| compound | space group | system | functional | remark | net moment [μB/atom] |
|---|---|---|---|---|---|
| Fe5Ir4 | I4/mmm, #139 | +3.6% shear strain between [110] and [001] | mBEEF | not the ground state | 1.50 |
| GeSeU | I4/mmm, #139 | +1% uniaxial strain along [001] | hybrid DFT (HSE06) | - | 0.71 |
| Co7Al | Fm-3m | - | PBEsol+SOC | - | 1.26 |
| Fe2Ni7Pt3 | C2/m, #12 | - | SOGGA | - | 0.97 |